Sc4Ti3O12 (scandium titanium oxide) (P-1), (10-4) face by r²SCAN -> surface energy per unit area 0.90 J/m²
Cu5CdSn2Te4Se4(101) slab (P-42m) by GGA-PBEsol -> surface energy per unit area 0.42 J/m²
InSiTe3(0001) slab (R-3) by r2SCAN+rVV10 -> surface energy per unit area 0.14 J/m²
Zr3TaC4 (zirconium tantalum carbide) (Cmmm), (010) face by r²SCAN -> surface energy per unit area 1.68 J/m²
NaRuO2 (sodium ruthenium oxide) (C2/m), (110) face by r²SCAN -> surface energy per unit area 1.21 J/m²
LiIn2GaAs2Se2(001) slab (P-4m2) by r2SCAN+rVV10 (remark: may be polar) -> surface energy per unit area 0.96 J/m²
CaLa2Th(BO3)4(1-10) slab (P-1) by r²SCAN -> surface energy per unit area 0.84 J/m²
Sr-Cu-Sn compound SrCu4Sn2 (I4/mcm), (101) face by r²SCAN -> surface energy per unit area 0.97 J/m²
MgPtTeO6(210) slab (P42nm) by r²SCAN (remark: may be polar) -> surface energy per unit area 1.61 J/m²
Ag2Zn2ThSiO4(AsO4)2(001) slab (I41/acd) by r²SCAN -> surface energy per unit area 1.23 J/m²
Ga4Sb3As(102) slab (I-42m) by r2SCAN+rVV10 -> surface energy per unit area 0.71 J/m²
YZr2N3 (yttrium zirconium nitride) (P-3m1), (01-13) face by r²SCAN -> surface energy per unit area 1.77 J/m²
NaNbO3 (Pmc21), (011) surface by r²SCAN -> surface energy per unit area 0.85 J/m²
AlTi3V2N3 (aluminum titanium vanadium nitride) (P4/mmm), (001) face by r²SCAN -> surface energy per unit area 1.60 J/m²
ScAsS(0001) slab (P3m1) by r²SCAN -> surface energy per unit area 0.05 J/m²
NOF3 (P21/c), (111) surface by r2SCAN+rVV10 -> surface energy per unit area 0.10 J/m²